DFT results

Crystal & Symmetry & Method & E$_{form}$ [eV per atom] & experimental value \\
\hline
Pd20Te7 & R-3 & r2SCAN+rVV10 & -0.29 & - \\
NbLiRb$_2$Se$_4$ & Fddd & r2SCAN+rVV10 & -1.29 & - \\
AlTi2O5 & Cmcm & r²SCAN & -3.25 & - \\
4H-SiC & P63mc & r²SCAN & -0.30 & formation enthalpy = -66.6 kJ/mol, or -0.345 eV/atom (4H) \\
BiNa$_5$O$_5$ & C2/m & r²SCAN & -1.51 & - \\
ordered In$_{0.125}$Al$_{0.875}$As & F$\bar{4}$3m & r2SCAN+rVV10 & -0.57 & - \\
zircon VScO$_4$ & - & r²SCAN & -3.14 & - \\
Ga4SnSb2Te & I-42m & HSE06+D3 & -0.17 & - \\
InGa2AlO6 & C2/c & HSE & -2.14 & - \\
ordered Mg$_{0.2}$Zn$_{0.8}$O & Cm & HSE & -1.78 & - \\
GeSiSe3 & C2/m & r2SCAN+rVV10 & -0.34 & - \\
ScSe$_5$ & Cmcm & LDA & -0.64 & - \\
Sr2Hf3O8 & C2/m & PBE0 & -3.47 & - \\
HgSnSe & Cmme & r2SCAN+rVV10 & -0.28 & - \\
hexagonal K$_3$Sb & - & HSE06+D3 & -0.51 & formation enthalpy = -188 kJ/mol (hexagonal DO18, 298 K) \\
Al$_2$Co$_3$B$_2$ & P2/m & r²SCAN & -0.37 & - \\
KBH$_4$ & P4$_2$/nmc & r²SCAN & -0.46 & KBH4 (Fm-3m): formation enthalpy = -227.4 kJ/mol (298 K) \\
IrCa$_2$TlO$_6$ & C2/m & r²SCAN & -1.80 & - \\
Ni$_2$MgF$_6$ & P4$_2$/mnm & r2SCAN+U & -2.82 & - \\
ZrNa$_2$S$_3$ & C2/m & r2SCAN+rVV10 & -1.72 & - \\
Fe$_7$Ca$_2$O$_{11}$ & C2/m & r2SCAN+U & -1.96 & - \\
ordered Sc$_{0.25}$Al$_{0.75}$N & Cm & HSE & -1.49 & - \\
ZnHg$_2$Se$_3$ & Cc & HSE & -0.50 & - \\
PbNa$_2$P$_2$O$_7$ & P$\bar{1}$ & HSE06+D3 & -2.25 & - \\
Mo$_3$Ti$_5$ & Pmm2 & r2SCAN+rVV10 & -0.03 & - \\
CuGd$_3$O$_6$ & P$\bar{1}$ & HSE & -2.77 & - \\
AlLa$_3$C$_3$ & Pmma & r²SCAN & -0.37 & - \\
PrZn2Ge2 & No. 139 & r²SCAN & -0.46 & - \\
Sc3SiSe2 & C2/m & r²SCAN & -1.54 & - \\
double perovskite TaInBa$_2$O$_6$ & - & r2SCAN+rVV10 & -3.05 & - \\
SrMg3GeN4 & Cm & r2SCANh & -0.83 & - \\
Sc2SbS & R-3m & r²SCAN & -1.56 & - \\